DFT results

Rh4ZrHf (F-43m, #216)
functional: MACE-MPA-0 (machine-learned potential)
remark: without LO-TO splitting
maximum zone-center phonon frequency (no LO-TO splitting): 313 cm-1

BiZr2Sb (R3m, #160)
functional: HISS
calculated E_gap: 0.00 eV

FePt2Ni (P4/mmm, #123)
functional: r2SCAN+rVV10
volume per atom: 13.4 Å³ per atom

Cs2GeCl5Br (I4mm)
functional: DFT-HSE06
remark: without LO-TO splitting
maximum zone-center phonon frequency (no LO-TO splitting): 306 cm-1

Cu3KS2 (P-3m1, #164)
functional: PET-OMAD-S (machine-learned potential)
bulk modulus K: 19 GPa

ScRbS2 (P-3m1, #164)
functional: DFT-r2SCAN
remark: without LO-TO splitting
maximum zone-center phonon frequency (no LO-TO splitting): 334 cm-1

K2NiF4-type Ca2SiO4, +2.4% strain along the [110] axis, no transverse cell relaxation
functional: DFT-r2SCAN
remark: without LO-TO splitting
maximum zone-center phonon frequency (no LO-TO splitting): 712 cm-1

OsRbCsO4 (I-4, #82)
functional: DFT-r2SCAN
a: 6.706 Å
c: 8.366 Å
calculated density: 4.171 g cm⁻³
mean nearest-neighbour distance: 2.101 Å

Ga2BP3 (P3m1, #156), -2.25% (0001) biaxial strain, out-of-plane dimension fixed
functional: PBEsol+D3(BJ)
calculated E_gap: 0.65 eV

B3AlP3As (Amm2, #38), at p = 4.5 GPa
functional: GFN1-xTB (tight binding)
mean density of states in a window of roughly ±0.2 eV centred on E_F: 0.006 states/eV per atom

orthorhombic BaSi2 (Pnma), +1% uniaxial strain along [001]
functional: DFT-r2SCAN
remark: doubtful
static k value: 17.4

SrAlLaIn (P4mm)
functional: DFT-HSE06
mean density of states in a window of roughly ±0.2 eV centred on E_F: 0.457 states/eV per atom
G_H: 23.01 GPa
E_Hill: 57.57 GPa
stiffness matrix element C11: 54.63 GPa
stiffness matrix element C12: 26.85 GPa
stiffness matrix element C13: 33.53 GPa